Computed values

DFT-HSE06 run on GeSi5N8 [Pm], Ga substituting for Si (site 4 of 5), 1 in 10 (remark: doubtful: the moment doesn't fit the electron count, so bands are partly filled on this k-mesh) finished: theoretical widest band gap in the vicinity of the Fermi level = 4.864 eV, theoretical gap between the highest occupied and lowest unoccupied levels = 0.000 eV, net μ_spin per cell = 0.500 μ_B, largest local spin magnetic moment μ_spin = 0.265 μ_B
HSE06@PBE run on CN4Si2 [Aea2, #41] finished: theoretical widest band gap in the vicinity of the Fermi level = 5.801 eV, theoretical gap between the highest occupied and lowest unoccupied levels = 5.801 eV
r2SCAN+D3(BJ) run on Al2GaInO6 [Cm, #8] finished: theoretical widest band gap in the vicinity of the Fermi level = 3.436 eV, theoretical gap between the highest occupied and lowest unoccupied levels = 3.436 eV
DFT-PBEsol run on ordered Hf0.5Zr0.5O2 [Pmn2_1, #31] finished: theoretical widest band gap in the vicinity of the Fermi level = 3.783 eV, theoretical gap between the highest occupied and lowest unoccupied levels = 3.783 eV